At the PBEsol ΔSCF on r2SCAN geometries level, an Al atom (bonded to 3 O at 1.75 to 1.79 Å and 1 N at 1.76 Å; 2.4 Å into the amorphous Al2O3 from the electrode's outer plane) in a stack of TaN(001)/a-Al2O3/TaN(001) MIM structure (remark: atoms' shifts narrowly missed their lab check; one small model of the interface; the stack has a lower, rebuilt form; the oxide's binding energies are probably too high) shows an Al 2p XPS peak position in binding energy (EF = 0, calibrated to one measured peak) of 74.92 eV.
At the HSE06 ΔSCF level, an added Al atom (bonded to 5 O at 1.72 to 1.95 Å; 0.2 Å into the amorphous SiO2 from the interface) at an O vacancy with 2 Al in place of Zr and Hf beside it (charge -2; 0.8 Å into the orthorhombic Hf0.5Zr0.5O2 from the interface) in a stack of Hf0.5Zr0.5O2 (orthorhombic, (100) orientation) on SiO2 (amorphous) (remark: atoms' shifts narrowly missed their lab check; one small model of the interface; the alloy is an ordered stand-in; includes a wider rearrangement of the stack; atoms move off their sites) shows a core-level Al 2p binding energy (from the valence band maximum of orthorhombic Hf0.5Zr0.5O2, calibrated to one measured line) of 71.16 eV.